{"compound": "gas-phase abstraction Pt(MeCp)(CH3)3 + Br → Pt(cyclo[C(CH2)CHCHCHCH])(CH3)3 + HBr", "method": "ωB97X-D3(BJ)", "Hirshfeld charge on the Pt in the first product [e]": 0.49, "Br-H distance (new bond in the second product) [Å]": 1.42, "Br-H Mayer bond order (new bond in the second product)": 0.99, "Hirshfeld charge on the Br in the second product [e]": -0.10}
{"compound": "gas-phase reaction between Pt(CH3)2(CO)2 and atomic O yielding Pt(CH2)(CH3)(CO)2 and OH by abstraction", "method": "ωB97X-D3(BJ)", "Hirshfeld charge on the Pt in the first product [e]": 0.25, "O-H distance (new bond in the second product) [Å]": 0.98, "O-H Mayer bond order (new bond in the second product)": 0.99, "Hirshfeld charge on the O in the second product [e]": -0.17}